DFT results

Calculations on the reaction Si-O + HBr → Si-Br + H-O of one molecule with one Si-O bond in non-crystalline MgSiO3 (at one 1.66 Å bond picked for a low transition state and for a low product, with the attacked Si bonded to 4 O, and the leaving O to 1 Si and 2 Mg at angles of 93° and 115° to the bond, before the molecule comes) with r2SCAN+rVV10 (remark: a learned potential made the glass) yield an attacked-Si Bader charge of 3.20 e and a Bader charge on the leaving O atom of -1.64 e.
With r2SCAN+rVV10, we obtain for the reaction Si-CH3 + H2S → Si-SH + CH4 of one molecule with one Si-CH3 bond in OSG (SiCOH) with one methyl group per three Si atoms (modeled as Si30C10O55H30) (at one 1.84 Å bond picked for a low product, with the attacked Si bonded to 3 O and 1 C, and the leaving C to 3 H and 1 Si at angles of 110°, 111° and 112° to the bond, with the molecule beside it, before it reacts) (remark: the glass is a bond-switching model) an attacked-Si Bader charge of 3.15 e, a Bader charge on the leaving C atom of -0.82 e, a partial charge (Bader) on the molecule's S of 0.05 e and an atoms-in-molecules (AIM) net charge of the transferred hydrogen of -0.02 e.
With r2SCAN+rVV10, we obtain for the reaction Si-O + H2 → Si-H + H-O of one molecule with one Si-O bond in non-crystalline ZrSiO4 (single Si–O bond (1.59 Å) selected for a low-lying transition state, with the Si under attack coordinated by 4 O and the leaving O coordinated by 1 Si + 1 Zr, angle to the bond 126°, reactant complex (molecule adjacent, unreacted)) (remark: a learned potential made the glass) an attacked-Si Bader charge of 3.23 e, a Bader charge on the leaving O atom of -1.49 e, an AIM charge on the attacking hydrogen atom from the reactant molecule of -0.02 e and an atoms-in-molecules (AIM) net charge of the transferred hydrogen of 0.03 e.
Calculations on the reaction Si-Si + HCl → Si-Cl + H-Si of one molecule with one Si-Si bond in amorphous Si40O70 cell representing SiOₓ at x = 1.75 (at one 2.35 Å bond picked for a low transition state, with the attacked Si bonded to 3 O and 1 Si, and the leaving Si to 3 O and 1 Si at angles of 102°, 103° and 132° to the bond, before the molecule comes) with r2SCAN+rVV10 (remark: the glass is a bond-switching model) yield an attacked-Si Bader charge of 2.55 e and a Bader charge on the leaving Si atom of 2.36 e.